First-principles data

TiCoCuAl (P4mm), (110) surface, 4.0 Å film / DFT (PBEsol) / mean distance to the closest neighbouring atom 2.402 Å / distance between the top and bottom atomic planes of the slab 2.333 Å / shortest interatomic distance 2.309 Å